{"formula": "ZnIn4P4S", "sg": "R3m", "case": "(11-20) surface, 4.1 Å film", "xc": "SCAN+rVV10", "electron affinity χ [eV]": 3.6}
{"formula": "(10-10) cesium dibromoiodide surface", "sg": "#166", "case": "thickness t = 14.8 Å", "xc": "PBEsol", "electron affinity χ [eV]": 4.0}
{"formula": "(001) trirutile zinc tantalate surface", "case": "thickness t = 18.3 Å", "xc": "r2SCAN", "electron affinity χ [eV]": 4.6}
{"formula": "Hf2SnS6", "case": "neutral missing Hf atom in a sheet, 36 atoms/cell", "xc": "HSE06", "electron affinity χ [eV]": 5.4}
{"formula": "(100) Cu2InAlTe4 surface", "sg": "#82", "case": "thickness t = 9.1 Å", "xc": "PBEsol+D3(BJ)", "electron affinity χ [eV]": 3.7}
{"formula": "Zn2Ge3O8", "sg": "C2/m", "case": "(100) surface, 14.4 Å film", "xc": "HSE06", "electron affinity χ [eV]": 2.9}
{"formula": "(100) gallium arsenide surface", "sg": "#136", "case": "thickness t = 6.9 Å", "xc": "r²SCAN+D3(BJ)", "electron affinity χ [eV]": 4.2, "experiment": "GaAs (F-43m): electron affinity = 4 eV (single crystal, (100) face, photoemission yield spectroscopy)"}
{"formula": "(0001) lutetium oxide surface", "sg": "#167", "case": "thickness t = 4.9 Å", "xc": "HISS", "electron affinity χ [eV]": 1.0, "experiment": "Lu2O3 (Ia-3): electron affinity = 2 eV"}
{"formula": "(100) CaAl2Se4 surface", "sg": "#97", "case": "thickness t = 3.7 Å", "xc": "SCAN", "electron affinity χ [eV]": 2.9}
{"formula": "(010) α-lead dioxide surface", "sg": "#60", "case": "thickness t = 14.8 Å", "xc": "PBEsol", "electron affinity χ [eV]": 7.1}
{"formula": "(010) potassium hexafluoroarsenate surface", "sg": "#12", "case": "thickness t = 15.4 Å", "xc": "r2SCAN", "electron affinity χ [eV]": 3.4}
{"formula": "(100) silver antimony sulfide surface", "sg": "#13", "case": "thickness t = 9.8 Å", "xc": "HSE12", "electron affinity χ [eV]": 3.8}
{"formula": "(100) CdZn2Te3 surface", "sg": "#36", "case": "thickness t = 6.6 Å", "xc": "HSEsol", "electron affinity χ [eV]": 3.2}
{"formula": "rhombohedral CrCl3", "sg": "R-3", "case": "sheet, 1 layer", "xc": "rev-vdW-DF2+SOC", "electron affinity χ [eV]": 5.0}
{"formula": "(010) Ca2HfPbO6 surface", "sg": "#14", "case": "thickness t = 5.8 Å", "xc": "HISS", "electron affinity χ [eV]": 3.1}
{"formula": "(100) ordered Ba0.2Ca0.8Te surface", "sg": "#12", "case": "thickness t = 13.1 Å", "xc": "r2SCAN", "electron affinity χ [eV]": 3.5}
{"formula": "(110) ordered Hf0.5Ti0.5Se2 surface", "sg": "#74", "case": "thickness t = 5.2 Å", "xc": "GAM", "electron affinity χ [eV]": 4.6}
{"formula": "(100) Ga4AlP4As surface", "sg": "#119", "case": "thickness t = 7.8 Å", "xc": "mBEEF", "electron affinity χ [eV]": 4.1}
{"formula": "(001) copper diphosphide surface", "sg": "#14", "case": "thickness t = 13.7 Å", "xc": "HSE06+D3(BJ)", "electron affinity χ [eV]": 5.2}
{"formula": "ZrSn3S7Se", "sg": "#6", "case": "atomically thin sheet, 1L nanosheet", "xc": "rVV10", "electron affinity χ [eV]": 6.0}
{"formula": "VN", "sg": "I41md", "case": "(110) surface, 6.6 Å film", "xc": "HSE06", "electron affinity χ [eV]": 2.6}
{"formula": "HgZnS2", "sg": "Pna21", "case": "(010) surface, 15.9 Å film", "xc": "r²SCAN+SOC", "electron affinity χ [eV]": 4.5}
{"formula": "(11-20) ordered Cd0.75Hg0.25Te surface", "sg": "#156", "case": "thickness t = 6.9 Å", "xc": "PBEsol", "electron affinity χ [eV]": 3.8}
{"formula": "Sc3GaN4", "sg": "C2/m", "case": "(010) surface, 7.8 Å film", "xc": "rev-vdW-DF2", "electron affinity χ [eV]": 3.2}
{"formula": "Ba3SiI2", "sg": "Fddd", "case": "(010) surface, 3.5 Å film", "xc": "PBEsol", "electron affinity χ [eV]": 2.1}
{"formula": "cotunnite (lead chloride)", "case": "(110) surface plane, thickness t = 3.6 Å", "xc": "HSEsol", "electron affinity χ [eV]": 2.9}
{"formula": "SrCuSF", "sg": "P4/nmm", "case": "(100) surface, 17.5 Å film", "xc": "HSE06", "electron affinity χ [eV]": 1.7}
{"formula": "(100) AcHO2 surface", "sg": "#11", "case": "thickness t = 13.0 Å", "xc": "HSEsol", "electron affinity χ [eV]": 1.1}
{"formula": "(001) PdAgF4 surface", "sg": "#14", "case": "thickness t = 11.2 Å", "xc": "HISS+SOC", "electron affinity χ [eV]": 7.6}
{"formula": "(010) YAsSe surface", "sg": "#62", "case": "thickness t = 7.7 Å", "xc": "HSE06", "electron affinity χ [eV]": 4.6}
{"formula": "(100) orthorhombic yttrium nickelate surface", "case": "thickness t = 8.2 Å", "xc": "PBEsol", "remark": "doubtful", "electron affinity χ [eV]": 5.5}
{"formula": "Sn2HfF8", "case": "neutral missing F atom (site 3 of 3) in a sheet, 33 atoms/cell", "xc": "r2SCAN", "remark": "doubtful", "electron affinity χ [eV]": 3.1}